coherent, periodic multilayer of rock-salt-type MgO and BeO with layers parallel to (111), 3/1 cation-layer stacking, stress-free C2/m structure, apc ≤ bpc ≤ cpc, monodomain, fixed strain, T = 0 K
functional: DFT-PBEsol
remark: not checked against measurements; the rock-salt cell is probably only metastable; r2SCAN+rVV10 misses the rise in permittivity seen in real (Be,Mg)O films
avg. static dielectric constant κ: 11.5
static dielectric constant perpendicular to the layers: 11.4
total (electronic + ionic) dielectric constant along a: 8.89
static dielectric constant along b: 12.9
total (ionic + electronic) dielectric constant in the c direction: 12.9